Simulation summary

We ran r2SCAN meta-GGA on a neutral Li_Cd center in hexagonal LiCdBO3 [P-6, No. 174] (36-atom cell, from the pure elements) and found that its E_form is 0.4 eV.
When a neutral V_Ge center (site 6 of 7) in monoclinic Ge7Si4C [Cm, No. 8] (36-atom cell, from the pure elements) is calculated with DFT (PBEsol), the E_form is 2.6 eV.
When a neutral S_Ir center in orthorhombic CuIrGeS4 [Imma, No. 74] (28-atom cell, from the pure elements) is calculated with r2SCAN meta-GGA, the E_form is 4.2 eV.
When a neutral Ni_Pt center in tetragonal PtPdNi2Si2 [P4mm, No. 99] (24-atom cell, from the pure elements) is calculated with DFT (PBEsol), the E_form is 0.7 eV.
We ran r2SCAN meta-GGA on a neutral V_O center (next to 1 Ge and 2 Hf) in monoclinic ordered HfSn0.5Ge0.5O4 [C2/m, No. 12] (36-atom cell, from the pure elements) and found that its E_form is 5.6 eV.
We ran HSE06 hybrid DFT on a neutral N_i center in tetragonal ordered Sr1.5Ca0.5Zn [P4/mmm, No. 123] (24-atom cell, from the pure elements) (remark: doubtful: it includes the strain energy of another functional's geometry) and found that its E_form is -1.6 eV.
When a neutral Ca_Zr center in tetragonal CaZrCu2 [P4/mmm, No. 123] (32-atom cell, from the pure elements) is calculated with PET-MAD-S 1.6 (machine-learned potential), the E_form is 0.4 eV.
When a neutral V_Ca center in orthorhombic CaZnO2 [Pnma, No. 62] (32-atom cell, from the pure elements) is calculated with SevenNet-l3i5 (machine-learned potential), the E_form is 7.1 eV.